tetragonal (P42/nmc) HfO2 with Ti on 3.12% of the cation sites (stress-free, one quasi-random Hf31TiO64 cell) was studied in HSE06 on r2SCAN+rVV10 geometries (remark: not checked against measurements), where its top of the occupied states relative to that of the polar Pca2_1 phase, anion-aligned equals -0.16 eV and its conduction-band offset relative to the polar Pca21 phase (anion-aligned) equals 0.39 eV.
monoclinic (P21/c) ZrO₂ with Y on 3.12% of cation sites and F on 1.56% of anion sites (zero stress, one Zr₃₁YO₆₃F special quasirandom structure (SQS)) was studied in HSE06 on r2SCAN+rVV10 geometries (remark: not checked against measurements), where its top of the occupied states relative to that of the polar Pca2_1 phase, anion-aligned equals 0.00 eV and its conduction-band offset relative to the polar Pca21 phase (anion-aligned) equals -0.28 eV.
Within HSE06 on r2SCAN+rVV10 geometries, HfO₂ in the tetragonal P42/nmc structure with Lu replacing 12.5% of the cations, charge-balanced by vacancies on 3.12% of the O sites (zero stress, one Hf₂₈Lu₄O₆₂ special quasirandom structure (SQS)) (remark: not checked against measurements) is found to have a top of the occupied states relative to that of the polar Pca2_1 phase, anion-aligned of -0.02 eV and a conduction-band offset relative to the polar Pca21 phase (anion-aligned) of 0.58 eV.
the nonpolar orthorhombic Pbcn polymorph of HfO₂ at an Gd cation fraction of 6.25% and a compensating O-vacancy site fraction of 1.56% (zero stress, one Hf₃₀Gd₂O₆₃ special quasirandom structure (SQS)) was studied in HSE06 on r2SCAN+rVV10 geometries (remark: not checked against measurements; 4f levels left out), where its top of the occupied states relative to that of the polar Pca2_1 phase, anion-aligned equals -0.27 eV and its conduction-band offset relative to the polar Pca21 phase (anion-aligned) equals -0.20 eV.
P42/nmc-phase HfO₂ with 6.25% O-site vacancies left uncompensated (σ = 0, Hf₃₂O₆₀ supercell) was studied in HSE06 on r2SCAN+rVV10 geometries (remark: not checked against measurements; the tetragonal cell is distorted, and is tetragonal only on average), where its top of the occupied states relative to that of the polar Pca2_1 phase, anion-aligned equals 0.12 eV and its conduction-band offset relative to the polar Pca21 phase (anion-aligned) equals -0.02 eV.
tetragonal (P42/nmc) ZrO2 with Lu on 12.5% of the cation sites and Ta on 12.5% of the cation sites (stress-free, one quasi-random Zr24Lu4Ta4O64 cell) was studied in HSE06 on r2SCAN+rVV10 geometries (remark: not checked against measurements), where its top of the occupied states relative to that of the polar Pca2_1 phase, anion-aligned equals -0.10 eV and its conduction-band offset relative to the polar Pca21 phase (anion-aligned) equals 0.07 eV.
antipolar orthorhombic (Pbca) ZrO2 with Ce on 12.5% of the cation sites, with the dopants filling adjacent cation planes in turn, normal to the polar phase's c axis (σ = 0, Zr₂₈Ce₄O₆₄ supercell) was studied in HSE06 on r2SCAN+rVV10 geometries (remark: not checked against measurements), where its top of the occupied states relative to that of the polar Pca2_1 phase, anion-aligned equals -0.11 eV and its conduction-band offset relative to the polar Pca21 phase (anion-aligned) equals 0.00 eV.
the tetragonal P42/nmc phase of HfO₂ with Y (12.5% of cation sites) and Si (6.25% of cation sites), charge-balanced by vacancies on 3.12% of the O sublattice (zero stress, one Hf₂₆Y₄Si₂O₆₂ special quasirandom structure (SQS)) was studied in HSE06 on r2SCAN+rVV10 geometries (remark: not checked against measurements; the polar phase is strongly distorted), where its top of the occupied states relative to that of the polar Pca2_1 phase, anion-aligned equals -0.11 eV and its conduction-band offset relative to the polar Pca21 phase (anion-aligned) equals 0.40 eV.